Crystal, Space group, Case, Theory, Remark, Result
gas-phase electron-impact dissociative ionization e + NiClBr → NiBr⁺ + Cl + 2e, -, -, B2GP-PLYP-D3(BJ)//ωB97X-D3(BJ), not checked against measurements; a ground state's spin is unsure, 0 K thermochemical threshold energy 12.73 eV
amorphous SiO2 surface with an OH density of 4.1 nm⁻², -, "dimethylbis(methylcyclopentadienyl)hafnium adsorbed on a full inhibitor layer of (dimethylamino)trimethylsilane (bound by SiMe3(NMe2) + H* → SiC3H9* + C2H7N; 2.8 per nm²), less one molecule per cell,, supercell area of 1.45 nm²", HSE06-D3(BJ)//r2SCAN+rVV10, not checked against measurements; one patch of a glass that a learned potential made; the slab has a lower form, energy change on adsorption of the intact molecule (negative if bound) -0.96 eV
surface-hydroxylated anatase TiO2(001) (4.7 OH_t/nm²), -, "Cl atom (in Cl3Hf; bonded to Hf; Cl-Hf 2.35 Å; one of 2 alike) of the adsorbed product of the step O-H* + HfCl4 → O-HfCl3* + HCl, surface coverage 0.78 nm⁻²", HSE06 ΔSCF on r2SCAN+rVV10 geometries, "its lab check passed, but had no case like this; the real surface's full reconstruction is left out; the product may have lower forms", Cl 2p3/2 XPS binding energy referred to the vacuum level of the surface before adsorption and calibrated to a single measured peak 203.84 eV
amorphous InGaZnO4 of low density (5.24 g/cm³), -, "O atom (bonded to 2 In and 1 Zn; to 2 In, 1 Ga and 1 Zn without the defect; 2.17 Å from the defect) at interstitial H (charge +1; as a hydroxyl; nearest metals Zn at 2.5 Å, Zn at 2.5 Å, In at 2.8 Å, In at 2.8 Å and Ga at 2.9 Å)", r²SCAN, such values missed their lab check; a learned potential made the glass; includes a lasting rearrangement of the glass, ¹⁷O quadrupolar coupling constant C_Q 2.55 MHz; electric-field-gradient (EFG) asymmetry η 0.81
gas-phase reaction Ca(nacnac)2 → Ca(nacnac) + nacnac, -, "nacnac: N,N'-dimethyl-2,4-pentanediiminato", a collision-limit estimate on r2SCAN-D4//PBE0-D3(BJ), not checked against measurements, "maximum possible log10 k∞ at 200 °C, k∞ in s⁻¹ -24.2; maximum possible log10 k∞ at 300 °C, k∞ in s⁻¹ -16.3; maximum possible log10 k∞ at 400 °C, k∞ in s⁻¹ -10.8"
aqueous equilibrium [VOF3(OH)(H2O)]⁻ ⇌ [VO2F3]²⁻ + H2O + H⁺, -, -, ωB97M-V/SMD//B3LYP-D4 with 12 explicit outer waters, this method missed its lab check; the method's mean absolute error on like measurements is 1.6 log units, "dissociation constant (pKa, 25 °C) 1.5; standard Gibbs energy of reaction (ΔrG°) at 25 °C 8.3 kJ/mol"
Al substituting for Rh at the coincidence interface of RhAl(110) with O-terminated α-quartz SiO2(0001), -, "one antisite atom per 1.25 nm², matched at 10:6 surface cells, rotated by 0°, SiO2 strained by 0.9% and -1.1%", RPBE, "the same calculation in r2SCAN missed its lab check; an idealized interface, with no sites tried inside the SiO2; the partner has distorted; the conductor would break within itself first; the fracture surfaces are metastable; the bare oxygen-rich face may have a lower form", "Rice–Wang ΔW_sep per antisite atom, antisite on the RhAl fracture surface (negative = embrittling) 0.83 eV"
4H-SiC, P63mc, "F on C's site, on the 2b site with 4 Si neighbours at a mean 1.88 Å", HSE, a further charge may be stable, highest thermodynamically stable charge state 3 e; lowest charge state that is stable -1 e